First-principles data

compound & space group & method & result \\
\hline
La2Pt3GaAl4 & P-4m2 & DFT (r2SCAN) & energy of formation -1.07 eV per atom \\
Rh$_5$Ir$_3$ & Pmm2, no. 25 & DFT (r2SCAN) & volume 13.9 Å³ per atom \\
GaBF$_4$ & I$\bar{4}$2m, no. 121 & hybrid DFT (HSE06) & calculated least direct gap 6.23 eV; calculated band gap with spin-orbit coupling 6.04 eV \\
SrCa2Cu2 & P4/mbm & DFT (r2SCAN) & absorption of a small sphere in water (400 to 700 nm) 40 μm²/μm³; absorption of a small sphere in water (700 to 1350 nm) 5.8 μm²/μm³ \\
Sr$_3$MgGa$_2$ & P4/mmm, no. 123 & DFT (r2SCAN) & resistivity times mean free path along worst axis 19.8 ×10⁻¹⁶ Ω m² \\
RbZn$_4$P$_3$ & P4/mmm, no. 123 & DFT (r2SCAN) & bulk modulus 43 GPa \\
BaCoCm$_2$O$_5$ & Immm, no. 71 & r²SCAN+U & electrons per atom (filled shells, Ba 5p) 5.9; band centre from the valence band top (filled shells, Ba 5p) -12.41 eV; electrons per atom (filled shells, Co 3d) 7.2; band centre from the valence band top (filled shells, Co 3d) -3.01 eV; electrons per atom (filled shells, Cm 6d) 1.3; band centre from the valence band top (filled shells, Cm 6d) -3.33 eV \\
Tl$_3$TiF$_6$ & Immm, no. 71 & r²SCAN+U & effective density of valence states at 300 K 1.4e+21 per cm³; distance to the next valence band of its spin 2.80 eV; distance to the valence top of the other spin 2.88 eV \\